Within r²SCAN+U+rVV10, trigonal Ti2NbCl6 (space group P-31m) (remark: the magnetic order is undecided) is found to have a highest magnetic moment on any atom of 1.77 Bohr magnetons and a magnetization of 0.06 T. Within r²SCAN, rhombohedral Ca2NI (space group R-3m) is found to have an atomic volume of 22.8 A^3/atom. Within r²SCAN, Gd2Cu6P5 (space group I4/mmm) is found to have a ΔEf of -0.59 eV atom⁻¹. Within r²SCAN, hexagonal LiLuGe (space group P-62m) is found to have a ΔEf of -0.76 eV atom⁻¹. CrWO4 (space group C2/m) was studied in r²SCAN+U, where its crystallographic density Dx equals 7.90 g/cm3 and its formation energy ΔEcp relative to the most competing phases equals 13 meV/atom. trigonal TlBiO2 (space group P31) was studied in r²SCAN, where its total magnetic moment per atom equals 0.00 Bohr magnetons per atom. monoclinic Cs3Mn6Te8 (space group C2) was studied in GGA-PBE, where its highest magnetic moment on any atom equals 3.93 Bohr magnetons, its magnetization equals 0.17 T, its absolute value of the spin polarization at EF equals 100 % and its energy advantage of parallel spin alignment over the best alternative arrangement equals -298 meV per magnetic atom. Within r²SCAN+rVV10, monoclinic LiCaC2N (space group Cm) is found to have a total magnetic moment per atom of 0.00 Bohr magnetons per atom.